Computed values

When ilmenite cadmium titanate is calculated with hybrid DFT (HSE06), the mass per unit volume is 5.837 g/cm^3, the average distance from each atom to its closest neighbor is 1.949 Å, the unit-cell parameter a is 5.241 Å, the cell parameter along the c axis is 14.94 Å and the Ti–neighbour distance averaged over the 6 closest atoms is 1.976 Å. As measured, it has a density of 5.8 g/cm³ (ilmenite) and a = 5.26, c = 14.94 Å (E2_2 (ilmenite type)).
We ran DFT-PBEsol on NbCr₃C₄ [Pm3̄m, no. 221] and found that its mass per unit volume is 6.722 g/cm^3, its average distance from each atom to its closest neighbor is 2.093 Å, its Nb–neighbour distance averaged over the 6 closest atoms is 2.093 Å and its Cr–neighbour distance averaged over the 6 closest atoms is 2.093 Å.